First-principles data

[r²SCAN+rVV10] vitreous Al3O3N, reaction Al-N + H2 → Al-H + H-N of one molecule with one Al-N bond, at one 1.89 Å bond picked as typical, with the attacked Al bonded to 1 O and 3 N, and the leaving N to 4 Al at angles of 82°, 88° and 114° to the bond, at the transition state (remark: a learned potential made the glass; other bonds change too; the attacked bond doesn't fully break): d(Al–N) between the attacked and leaving atoms = 1.94 Å, r(Al_attacked–H_mol) for the molecule's attacking atom = 2.31 Å, interatomic distance between the reacting molecule's attacking H and the migrating H = 1.10 Å, distance d(N–H) between the leaving and transferred atoms = 1.15 Å